Simulation summary

r2SCAN meta-GGA gives Pt3IrHf4 (Pmm2) a Hf 5d electron count per atom (filled states) of 2.9, an EF-referenced center of mass of the occupied Hf 5d partial DOS of -2.93 eV, an Ir 5d electron count per atom (filled states) of 8.0, an EF-referenced center of mass of the occupied Ir 5d partial DOS of -3.09 eV, a Pt 5d electron count per atom (filled states) of 8.8 and an EF-referenced center of mass of the occupied Pt 5d partial DOS of -4.13 eV.

r2SCAN+U predicts that CuLiNa3TeO6 (C2) has an O 2p electron count per atom (filled states) of 5.2 and a VBM-referenced center of mass of the occupied O 2p partial DOS of -2.49 eV.

r2SCAN meta-GGA gives Mn2Ni9Bi (P4/mmm) a Bi 6p electron count per atom (filled states) of 3.6 and an EF-referenced center of mass of the occupied Bi 6p partial DOS of -5.07 eV.

r2SCAN meta-GGA gives Na3NdPm2S6 (C2/m) a Nd 5d electron count per atom (filled states) of 1.8, a Pm 5d electron count per atom (filled states) of 1.8, a S 3p electron count per atom (filled states) of 4.9 and a VBM-referenced center of mass of the occupied S 3p partial DOS of -1.33 eV.

r2SCAN meta-GGA gives InY3 (Immm) an Y 4d electron count per atom (filled states) of 2.0, an EF-referenced center of mass of the occupied Y 4d partial DOS of -1.17 eV, an In 5s electron count per atom (filled states) of 1.2, an EF-referenced center of mass of the occupied In 5s partial DOS of -5.76 eV, an In 5p electron count per atom (filled states) of 2.5 and an EF-referenced center of mass of the occupied In 5p partial DOS of -1.85 eV.

r2SCAN meta-GGA predicts that Sc2Zn16Ga (R3m) has a Sc 3d electron count per atom (filled states) of 2.4, an EF-referenced center of mass of the occupied Sc 3d partial DOS of -1.73 eV, a Zn 3d electron count per atom (filled states) of 10, an EF-referenced center of mass of the occupied Zn 3d partial DOS of -8.01 eV, a Ga 4s electron count per atom (filled states) of 1.6 and an EF-referenced center of mass of the occupied Ga 4s partial DOS of -6.85 eV.

r2SCAN+rVV10 gives Sn2Sr6ON (Fm-3m) a Sn 5s electron count per atom (filled states) of 1.7, an EF-referenced center of mass of the occupied Sn 5s partial DOS of -6.15 eV, a Sn 5p electron count per atom (filled states) of 4.2, an EF-referenced center of mass of the occupied Sn 5p partial DOS of -0.65 eV, an O 2p electron count per atom (filled states) of 5.4 and an EF-referenced center of mass of the occupied O 2p partial DOS of -3.20 eV.

r2SCAN meta-GGA predicts that Cd2AgK3F9 (P-3m1) has a K 3p electron count per atom (filled states) of 6.0, an EF-referenced center of mass of the occupied K 3p partial DOS of -12.58 eV, an Ag 4d electron count per atom (filled states) of 9.4, an EF-referenced center of mass of the occupied Ag 4d partial DOS of -2.83 eV, a Cd 4d electron count per atom (filled states) of 9.9 and an EF-referenced center of mass of the occupied Cd 4d partial DOS of -6.56 eV.